First-principles data

Within r2SCAN, Ga3Cu4PdLa2 (space group No. 115) is found to have an optical absorption per unit volume of a small spherical particle in water between 400 and 700 nm of 25 μm²/μm³ and an optical absorption per unit volume of a small spherical particle in water between 700 and 1350 nm of 5.1 μm²/μm³.
Cr4Nb2Si5 (space group No. 72) was studied in r2SCAN, where its shear modulus μ equals 129 GPa, its elastic modulus equals 309 GPa, its Poisson's ratio equals 0.19, its ρ equals 6.15 g/cm3, its incompressibility K equals 167 GPa and its elastic anisotropy index Aᵁ equals 0.07.
Within r2SCAN, GaAg3Pd4 (space group No. 139) is found to have a ħω_p of 5.17 eV, an rms Fermi velocity ⟨v_F²⟩^(1/2) of 8.05 ×10⁵ m/s, a ρ0 × λ of 16.0 ×10⁻¹⁶ Ω m², a minimum plasma energy ħω_p of 4.93 eV, a maximum plasma frequency of 5.63 eV and a product of resistivity and electron mean free path along the most favourable axis of 13.4 ×10⁻¹⁶ Ω m².
Within r2SCAN, Ga3NiSc8 (space group No. 186) is found to have a principal EFG component Vzz at the Ni site of 2.51 ×10²¹ V/m², a η of the EFG at Ni of 0.00, an unsigned quadrupole coupling constant (QCC) of Ni of 9.81 MHz, a highest-frequency Ni NQR line of 4.91 MHz, a principal EFG component Vzz at the Ga site of 3.34 ×10²¹ V/m² and a η of the EFG at Ga of 0.68.